| Crystal | Symmetry | Theory | Result |
|---|---|---|---|
| Rb₃Au₄ | R3̄m, rhombohedral | r2SCAN+rVV10 | lowest of the three principal plasma energies 1.73 eV; α_sol (flat surface) 65 %; negative of the ratio of the real to the imaginary part of the permittivity at 1064 nm 1.14; R(1064 nm) 52 %; light transmittance τ_v of a layer of thickness 10 nm under daylight illumination 49 %; ΔR between polarizations at 1064 nm 62 points |
| NaLuTi₂O₆ | Pmn2₁, orthorhombic | at 0 K, r2SCAN | maximum clamped Pockels coefficient r^S 37.23 pm/V; maximum clamped electro-optic figure of merit n³r/ε (ε along the field) 9.87 pm/V; maximum n³r (clamped) 450.0 pm/V |
| Ba3Pb2Cl10 | Pnma | DFT-HSE06 | calculated bandgap 5.27 eV |
| NaGeClF2 | P21/m | DFT-HSE06 | calculated bandgap 4.20 eV |